Calculated properties

compound & case & functional & remark & result \\
\hline
chlorinated monoclinic HfO2(-111), with 2.3 terminal Cl and 6.9 bridging Cl per nm² & recoil ejection of Cl from the surface, T = 0 K, cell area A = 1.31 nm², E$_{recoil}$ = 6.276 eV, outward and ⊥ surface, Cl bound to 2 substrate Hf atoms, height −0.69 Å relative to the topmost atom, single trajectory & r2SCAN molecular dynamics & - & rise of the Cl (at 9.17 fs) 0.52 Å; rise of the Cl (at 19.6 fs) 1.06 Å; rise of the Cl (at 29.52 fs) 1.50 Å; rise of the Cl (at 43.26 fs) 2.03 Å; rise of the Cl (at 59.35 fs) 2.55 Å; rise of the Cl (at 77.29 fs) 3.05 Å \\
bare Cu(111) & ordered monolayer of the carboxylic acid C7H5F9O2 (R-COOH → RCOO* + ½ H2, R = 1H,1H,2H,2H-perfluorohexyl), 3.64 molecules per nm², 2 per cell & optB88-vdW on rev-vdW-DF2 geometries & this kind of calculation missed its lab check; such changes were mostly too negative; noisy by about 0.05 eV & change in work function on coating 1.12 eV \\
HfO$_2$ in the tetragonal P42/nmc structure with Pb replacing 9.38% of the cations, charge-balanced by vacancies on 4.69% of the O sites & stress-free, Hf$_{29}$Pb$_3$O$_{61}$ SQS supercell, one configuration & r2SCAN+rVV10 & the tetragonal cell is distorted, and is tetragonal only on average & effective coordination number of Pb 6.0; mean bond length of Pb 2.438 Å; effective coordination number of Hf 6.6; mean bond length of Hf 2.133 Å; effective coordination number of O 3.3; mean bond length of O 2.141 Å \\
sapphire (aluminum(III) oxide) & defect pair of a germanium atom occupying an aluminum lattice site and a silicon atom occupying an aluminum lattice site, charge 0, atom: Si with 6 O at 1.82 Å, part of the defect & DFT (r2SCAN) & - & Bader charge of Si (ground state) 3.23 e \\